Calculated properties

When Sn on Hf's site next to Ti on Hf's site in monoclinic HfO2 (P21/c) (charge +1, spin 1/2, about C1 symmetry, nucleus: O with 1 Ti at 2.06 Å, 1 Hf at 2.23 Å and 1 Sn at 2.27 Å, with the most spin) is calculated with r2SCAN on HSE06 geometries (remark: in a test radical the isotropic part was over 25% off the all-electron value), the ¹⁷O isotropic hyperfine coupling constant is -84.4 MHz and the electron–nuclear dipolar coupling constant T for ¹⁷O (A∥ = A_iso + 2T) is -106 MHz.
When the calcium–titanium complex (Ca_Zr–Ti_Zr) in baddeleyite (zirconia) (charge -1, spin 1/2, about C1 symmetry, nucleus: O with 1 Ti at 1.86 Å, 1 Zr at 2.14 Å and 1 Ca at 2.56 Å, 2.17 Å from the atom with the most spin) is calculated with PBEsol on HSE06 geometries (remark: this charge is never the stable one), the ¹⁷O isotropic hyperfine coupling constant is -33.2 MHz, the electron–nuclear dipolar coupling constant T for ¹⁷O (A∥ = A_iso + 2T) is -55.7 MHz, the ¹⁷O nuclear quadrupole coupling e²Qq/h is -5.40 MHz and the N↑ − N↓ in the atom's Voronoi cell is 0.367 electrons.
When the silicon–tantalum complex (Si_Hf–Ta_Hf) in HZO (Pc) (polar orthorhombic phase, Hf and Zr in alternate (001) planes, charge 0, spin 1/2, about C1 symmetry, nucleus: O with 1 Ta at 2.06 Å, 1 Hf at 2.12 Å and 1 Zr at 2.13 Å, 2.06 Å from the atom with the most spin) is calculated with hybrid DFT (HSE06) (remark: this charge is never the stable one), the ¹⁷O isotropic hyperfine coupling constant is 4.18 MHz, the electron–nuclear dipolar coupling constant T for ¹⁷O (A∥ = A_iso + 2T) is -3.18 MHz, the ¹⁷O nuclear quadrupole coupling e²Qq/h is 2.23 MHz, the quadrupolar asymmetry parameter ηQ is 0.31, the N↑ − N↓ in the atom's Voronoi cell is 0.040 electrons and the s-orbital spin population in the atom's PAW sphere is -0.001 electrons.
When Re on Ga's site in beta-Ga2O3 (C2/m) (charge +3, spin 1/2, on the Ga site with 6 O at a mean 2.00 Å, about Cs symmetry, nucleus: O with 1 Re at 1.88 Å and 2 Ga at 1.92 to 2.13 Å, 1.88 Å from the atom with the most spin, mean of 2 alike) is calculated with r2SCAN on HSE06 geometries (remark: in a test radical the isotropic part was over 25% off the all-electron value), the ¹⁷O isotropic hyperfine coupling constant is -7.06 MHz and the electron–nuclear dipolar coupling constant T for ¹⁷O (A∥ = A_iso + 2T) is -11.5 MHz.
When the aluminum–tin complex (Al_Si–Sn_Si) in low quartz (silica) (charge +1, spin 1, about C1 symmetry, nucleus: O with 1 Si at 1.61 Å and 1 Al at 1.67 Å, 2.83 Å from the atom with the most spin) is calculated with PBEsol on HSE06 geometries (remark: HSE06, which gave the structure, may spread the hole too far), the ¹⁷O isotropic hyperfine coupling constant is -3.39 MHz, the electron–nuclear dipolar coupling constant T for ¹⁷O (A∥ = A_iso + 2T) is -7.18 MHz, the ¹⁷O nuclear quadrupole coupling e²Qq/h is -2.40 MHz and the N↑ − N↓ in the atom's Voronoi cell is 0.162 electrons.
We ran hybrid DFT (HSE06) on Hf on Al's site next to Si on Al's site in alpha-Al2O3 (R-3c) (charge -1, spin 1/2, about C3 symmetry, nucleus: O with 3 Al at 1.85 to 1.95 Å and 1 Si at 1.87 Å, 1.87 Å from the atom with the most spin, mean of 3 alike) (remark: this charge is never the stable one) and found that its ¹⁷O isotropic hyperfine coupling constant is -92.7 MHz, its electron–nuclear dipolar coupling constant T for ¹⁷O (A∥ = A_iso + 2T) is -12.6 MHz, its ¹⁷O nuclear quadrupole coupling e²Qq/h is 2.01 MHz, its quadrupolar asymmetry parameter ηQ is 0.54, its N↑ − N↓ in the atom's Voronoi cell is 0.087 electrons and its s-orbital spin population in the atom's PAW sphere is 0.010 electrons.
When the nitrogen–zirconium complex (N_O–Zr_La) in hexagonal lanthanum oxide (P-3m1) (charge +3, spin 1/2, on the O site with 4 La at a mean 2.39 Å, about C1 symmetry, nucleus: O with 1 Zr at 2.14 Å and 4 La at 2.70 to 2.94 Å, 2.73 Å from the atom with the most spin) is calculated with r2SCAN on HSE06 geometries (remark: in a test radical the isotropic part was over 25% off the all-electron value), the ¹⁷O isotropic hyperfine coupling constant is -7.85 MHz and the electron–nuclear dipolar coupling constant T for ¹⁷O (A∥ = A_iso + 2T) is -4.44 MHz.
We ran hybrid DFT (HSE06) on zinc incorporated on the hafnium sublattice (Zn_Hf) in hafnium silicate (I41/amd) (charge -1, spin 1/2, about Cs symmetry, nucleus: O with 1 Si at 1.61 Å and 2 Hf at 2.12 to 2.25 Å, 2.67 Å from the atom with the most spin, mean of 2 alike) (remark: this charge is never the stable one) and found that its ¹⁷O isotropic hyperfine coupling constant is -0.53 MHz, its electron–nuclear dipolar coupling constant T for ¹⁷O (A∥ = A_iso + 2T) is -4.14 MHz, its ¹⁷O nuclear quadrupole coupling e²Qq/h is -2.52 MHz, its quadrupolar asymmetry parameter ηQ is 0.86, its N↑ − N↓ in the atom's Voronoi cell is 0.021 electrons and its p-orbital spin population in the atom's PAW sphere is 0.019 electrons.
When the hafnium–nitrogen complex (Hf_Y–N_O) in C-type yttrium oxide (charge +1, spin 1/2, on the Y site with 6 O at a mean 2.28 Å, about C1 symmetry, nucleus: O with 1 Hf at 2.17 Å and 3 Y at 2.30 to 2.33 Å, 2.77 Å from the atom with the most spin) is calculated with DD-PBE0 on HSE06 geometries, the ¹⁷O isotropic hyperfine coupling constant is -9.94 MHz, the electron–nuclear dipolar coupling constant T for ¹⁷O (A∥ = A_iso + 2T) is -6.45 MHz, the ¹⁷O nuclear quadrupole coupling e²Qq/h is 1.25 MHz and the N↑ − N↓ in the atom's Voronoi cell is 0.037 electrons.
When N on O's site next to Si on Ge's site in rutile GeO2 (P42/mnm) (charge 0, spin 1/2, about C2v symmetry, nucleus: O with 3 Ge at 1.87 to 1.90 Å, 2.88 Å from the atom with the most spin, mean of 2 alike) is calculated with PBEsol on HSE06 geometries, the ¹⁷O isotropic hyperfine coupling constant is 2.42 MHz, the electron–nuclear dipolar coupling constant T for ¹⁷O (A∥ = A_iso + 2T) is 0.29 MHz, the ¹⁷O nuclear quadrupole coupling e²Qq/h is 7.57 MHz and the N↑ − N↓ in the atom's Voronoi cell is -0.003 electrons.
We ran DD-PBE0 on HSE06 geometries on Mn on Ti's site in tetragonal SrTiO3 (I4/mcm) (charge -1, spin 2, about C1 symmetry, nucleus: O with 1 Ti at 1.83 Å, 1 Mn at 2.09 Å and 4 Sr at 2.65 to 2.82 Å, 2.09 Å from the atom with the most spin, mean of 2 alike) (remark: some of the distortion may be the host's own) and found that its ¹⁷O isotropic hyperfine coupling constant is -16.5 MHz, its electron–nuclear dipolar coupling constant T for ¹⁷O (A∥ = A_iso + 2T) is -1.86 MHz, its ¹⁷O nuclear quadrupole coupling e²Qq/h is -0.40 MHz and its N↑ − N↓ in the atom's Voronoi cell is 0.063 electrons.
We ran r2SCAN on HSE06 geometries on N on O's site next to Ti on In's site in bixbyite In2O3 (Ia-3) (charge +3, spin 1/2, on the In site with 6 O at a mean 2.19 Å, about C1 symmetry, nucleus: O with 4 In at 2.09 to 2.30 Å, 3.24 Å from the atom with the most spin) (remark: in a test radical the isotropic part was over 25% off the all-electron value) and found that its ¹⁷O isotropic hyperfine coupling constant is -2.87 MHz and its electron–nuclear dipolar coupling constant T for ¹⁷O (A∥ = A_iso + 2T) is -2.33 MHz.
We ran r2SCAN on HSE06 geometries on chromium incorporated on the titanium sublattice (Cr_Ti) in rutile (titanium dioxide) (charge +1, spin 1/2, about C1 symmetry, nucleus: O with 1 Cr at 1.84 Å and 2 Ti at 2.00 to 2.07 Å, 1.84 Å from the atom with the most spin) (remark: in a test radical the isotropic part was over 25% off the all-electron value) and found that its ¹⁷O isotropic hyperfine coupling constant is 1.88 MHz and its electron–nuclear dipolar coupling constant T for ¹⁷O (A∥ = A_iso + 2T) is -8.23 MHz.
We ran r2SCAN on HSE06 geometries on the boron–nitrogen complex (B_Mg–N_O) in magnesium oxide (Fm-3m) (charge +1, spin 1/2, about Cs symmetry, nucleus: O with 1 B at 1.41 Å and 4 Mg at 2.16 to 2.25 Å, 2.44 Å from the atom with the most spin, mean of 2 alike) (remark: this charge is never the stable one; in a test radical the isotropic part was over 25% off the all-electron value) and found that its ¹⁷O isotropic hyperfine coupling constant is -5.25 MHz and its electron–nuclear dipolar coupling constant T for ¹⁷O (A∥ = A_iso + 2T) is -6.65 MHz.